According to MACE-MPA-0 (machine-learned potential), Ru<sub>5</sub>Ni<sub>3</sub> (C2/m) has a B<sub>0</sub> of 265 GPa.